DFT results

r2SCAN on r2SCAN+rVV10 geometries gives a surface Mo atom (bonded to O and 10 Mo, and to I of the adsorbate; 1.1 Å below the adsorbate-free surface's top heavy atom; one of 4 alike) beside reacted SiH2I2 (split into SiH2 (on O) and 2 × I (on Mo)) on Mo(110) slab with a p(2×1) array of O adatoms in threefold-coordinated hollows (½ monolayer) (θ = 0.89 nm⁻²) (remark: other products may be lower) a Q_Bader of Mo (ground state) of 0.45 e, a Mo Bader charge (core-hole state, incl. hole charge) of 0.00 e and a range of initial-state Mo 3d5/2 core-level shifts among like atoms (max − min) of 0.07 eV.